Computed values

crystal  space group  case  functional  mean atomic volume [A^3/atom]
Pb5ZnSe6  C2/m, no. 12  +2% [001] uniaxial strain  PET-OMAD-S (machine-learned potential)  27.1
Y2Sc2InN5  C2, no. 5  -  MACE-MPA-0 (machine-learned potential)  13.1
YAgMo2O8  P-3m1, no. 164  -  HSE06 hybrid DFT  17.2
TiCoIrCu  P4222  -  r2SCAN meta-GGA  13.2
C6N6O3  P21  at 6 GPa  r²SCAN+D3(BJ)  10.2
ordered Sn0.5Si1.5O3  R3, no. 146  R3-type order, 50% pairs of dissimilar atoms  r²SCAN+rVV10  12.3
ErNiAs  F-43m, no. 216  -  r2SCAN meta-GGA  18.1
Ba2TlPCl2  P-6m2, no. 187  -  r2SCAN meta-GGA  34.8
Hf3Co2Ni2Si5  Pmm2, no. 25  at 8 GPa  SevenNet-l3i5 (machine-learned potential)  14.8
Ba2GaNbO6  Fm-3m  -  vdW-DF-C09  13.1
Ru2CoPtNi2  P4mm, no. 99  -  DFT (PBEsol)  12.2
Ba3ZnAlSn2  Imm2, no. 44  -  BEEF-vdW  36.5